* bare Mo(110), surface Mo atom (bonded to H and 10 Mo, and to C and Al of the adsorbate; 0.1 Å above the adsorbate-free surface's top heavy atom) beside the adsorbed product of the step AlMe2* → AlMe* + Me* (earlier: AlMe3 monomer dissociates at its bond to Me), coverage 0.89 per nm²: r2SCAN ΔSCF on r2SCAN+rVV10 geometries (remark: its lab check passed, but had no case like this; the product may have lower forms) core-level Mo 3d5/2 binding energy (from the Fermi level, calibrated to one measured line) 227.72 eV, core-level Mo 3d5/2 binding-energy shift (relative to the substrate's own line) -0.17 eV, initial-state part of the Mo 3d5/2 shift (relative to the substrate's own line) -0.08 eV, final-state (screening) part of the Mo 3d5/2 shift (relative to the substrate's own line) -0.09 eV